DFT results

interstitial Mn in fluorinated silica glass (SiOF) containing 7% F, in the 0 charge state, mean over the most stable site of each cell
functional: r2SCAN
remark: this method missed its lab check; the glass is a bond-switching model
distance between Mn and the closest atom: 1.84 Å